| Formula | Symmetry | Theory | Density [g/cm³] | Average distance from each atom to its closest neighbor [angstrom] | Lattice parameter along the a axis [angstrom] | Lattice parameter c [angstrom] | Average P-site bond length (2 nearest neighbors) [angstrom] |
|---|---|---|---|---|---|---|---|
| LaRh2B2P | I4/mmm, No. 139 | r²SCAN | 7.279 | 2.206 | 4.010 | 11.27 | 2.030 |